{"formula": "amorphous InGaZnO4 (cooled at 270 K/ps)", "case": "Ga atom (bonded to 4 O; 3.62 Å from the defect) at an O vacancy (charge +2; the missing O was bonded to 1 In and 2 Ga; nearest metals Ga at 1.6 Å, Ga at 2.1 Å, In at 2.3 Å, In at 3.3 Å and Zn at 3.6 Å)", "xc": "DFT (r2SCAN)", "remark": "such values missed their lab check; a learned potential made the glass; includes a lasting rearrangement of the glass", "⁷¹Ga quadrupolar coupling constant C_Q [MHz]": 17.5, "asymmetry ηQ of the quadrupole coupling tensor": 0.75}